Computed values

[LDA] Ta3Ti3WIr5 (space group Cmm2, No. 35), m/n superlattice, m = 1, n = 1: N(E) within ~0.4 eV of EF = 0.689 states/eV per atom